Computed values

* clean monoclinic ZrO2(-111) surface, surface O atom (bonded to 3 Zr, and to Si of the adsorbate; 0.2 Å below the adsorbate-free surface's top heavy atom) beside reacted Si2Cl6 (split into Cl4Si2 (on O and Zr) and 2 × Cl (on Zr)), coverage 0.75 × 10¹⁴ cm⁻²: r2SCAN+rVV10 (remark: other products may be lower) shortest bond length O-Zr 2.25 Å, longest bond length O-Zr 2.52 Å, bond length O-Si (to the adsorbate) 1.64 Å